alpha-Al2O3 (R-3c), La-C pair (La_Al–C_Al), charge -2, spin 1/2, about C1 symmetry, nucleus: O with 4 Al at 1.84 to 1.99 Å, 2.37 Å from the atom with the most spin
functional: PBEsol on HSE06 geometries
isotropic ¹⁷O hyperfine coupling a: -22.0 MHz
axial ¹⁷O hyperfine coupling b (A∥ = a + 2b): -6.25 MHz
quadrupole coupling eQVzz/h of ¹⁷O: 2.41 MHz
net spin on the atom (in its Voronoi cell): 0.039 electrons

beta-Ga2O3 (C2/m), In on Ga's site next to Zn on Ga's site, charge 0, spin 1/2, on the Ga site with 4 O at a mean 1.84 Å and the Ga site with 6 O at a mean 2.00 Å, about Cs symmetry, nucleus: O with 1 Zn at 2.02 Å and 2 Ga at 2.05 Å, with the most spin
functional: r²SCAN on HSE06 geometries
remark: in a test radical the isotropic part was over 25% off the all-electron value
isotropic ¹⁷O hyperfine coupling a: -91.1 MHz
axial ¹⁷O hyperfine coupling b (A∥ = a + 2b): -110 MHz

orthorhombic HfO2 (Pca2_1), Y-Sr pair (Y_Hf–Sr_Hf), charge 0, spin 1/2, about C1 symmetry, nucleus: O with 2 Hf at 2.06 Å, 1 Y at 2.25 Å and 1 Sr at 2.86 Å, 2.61 Å from the atom with the most spin
functional: PBEsol on HSE06 geometries
remark: a lower, rearranged state exists; the electron may be partly the host's own
isotropic ¹⁷O hyperfine coupling a: -9.86 MHz
axial ¹⁷O hyperfine coupling b (A∥ = a + 2b): -13.6 MHz
quadrupole coupling eQVzz/h of ¹⁷O: 1.12 MHz
net spin on the atom (in its Voronoi cell): 0.087 electrons

monoclinic ZrO2 (P21/c), Hf on Zr's site next to N on O's site, charge +2, spin 1/2, on the O site with 3 Zr at a mean 2.09 Å, about C1 symmetry, nucleus: O with 1 Hf at 2.06 Å and 2 Zr at 2.08 to 2.13 Å, 2.71 Å from the atom with the most spin
functional: PBEsol on HSE06 geometries
isotropic ¹⁷O hyperfine coupling a: -7.69 MHz
axial ¹⁷O hyperfine coupling b (A∥ = a + 2b): -5.75 MHz
quadrupole coupling eQVzz/h of ¹⁷O: -0.81 MHz
net spin on the atom (in its Voronoi cell): 0.036 electrons

HfZrO4 (Pc), H-La pair (H_i–La_Hf), polar orthorhombic phase, Hf and Zr in alternate (001) planes, charge +1, spin 1/2, about C1 symmetry, nucleus: O with 2 Hf at 2.04 to 2.14 Å and 1 Zr at 2.15 Å, 4.55 Å from the atom with the most spin
functional: DFT-HSE06
remark: a lower, rearranged state exists
isotropic ¹⁷O hyperfine coupling a: -3.23 MHz
axial ¹⁷O hyperfine coupling b (A∥ = a + 2b): -3.57 MHz
quadrupole coupling eQVzz/h of ¹⁷O: 1.51 MHz
field-gradient asymmetry η: 0.54
net spin on the atom (in its Voronoi cell): 0.020 electrons
net s spin on the atom (in its PAW sphere): 0.001 electrons

α-quartz SiO2, Hg at the Si position, charge -1, spin 1/2, about C2 symmetry, nucleus: O with 2 Si at 1.62 to 1.63 Å, 4.41 Å from the atom with the most spin, mean of 2 alike
functional: DD-PBE0 on HSE06 geometries
isotropic ¹⁷O hyperfine coupling a: -0.97 MHz
axial ¹⁷O hyperfine coupling b (A∥ = a + 2b): -2.26 MHz
quadrupole coupling eQVzz/h of ¹⁷O: -5.05 MHz
net spin on the atom (in its Voronoi cell): 0.011 electrons